First-principles data

When the (010) surface of Y3Ni2Si2 (space group Immm) (6.1 Å film) is calculated with HSE, the computed band gap is 0.00 eV. When a CoPdV2(110) slab (space group P4/mmm, tetragonal) (film 3.7 angstroms in thickness) is calculated with HSE12s (remark: doubtful: it includes the strain energy of another functional's geometry), the E_surf is 2.49 J m-2. We ran LDA on Rh7Ni (space group Fm-3m) (remark: doubtful: the smearing may have much effect on the result) and found that its spin polarization P close to the Fermi level is -0.17 % and its maximum local spin moment is 0.109 Bohr magnetons. When MoN6Nb5 (space group P-31m, trigonal) is calculated with GGA-PBEsol, the polycrystalline longitudinal sound velocity is 8.513 km/s, the transverse wave speed cT in a polycrystalline solid is 4.946 km/s and the elastic Debye temperature θD is 746.9 K. We ran BLYP on an Au2CuSc3(110) slab (space group P4/mmm, tetragonal) (film 11.7 angstroms in thickness) and found that its work function φ is 2.75 eV. When Cr2N5NbTi2 (space group I4mm, tetragonal) is calculated with PBEsol+DMFT (remark: not the ground state), the largest screened d-shell local moment in the paramagnetic phase is 2.770 Bohr magnetons and the largest instantaneous d-electron local moment is 3.043 Bohr magnetons. When a BrCl5Cs2Ge(100) slab (space group I4mm, tetragonal) (film 11.0 angstroms in thickness) is calculated with HISS, the computed direct band gap is 3.861 eV. We ran PET-OMat-S (machine-learned potential) on a neutral vacant vanadium site (site 3 of 7) in CoV15 (space group Cmmm, orthorhombic) (32-atom supercell, Co-rich conditions) and found that its E_form is 2.17 eV. We ran mBEEF on the (010) surface of AgGaSTe (space group Cc) (8.4 Å film) and found that its electron affinity χ is 4.04 eV. We ran GGA-PBEsol on a neutral vacant Cr site in a sheet of CrCu2S4 (28 atoms/cell) and found that its ionization energy is 5.57 eV. When Mg2La3Al7 (space group R-3m) is calculated with GGA-PBEsol, the density of states within about 0.4 eV of the Fermi energy is 0.449 states/eV per atom. When a (100) slab of lanthanum oxybromide (LaOBr) (space group P4/nmm, tetragonal) (film 12.3 angstroms in thickness) is calculated with MS-PBEl, the electron affinity χ is 1.36 eV.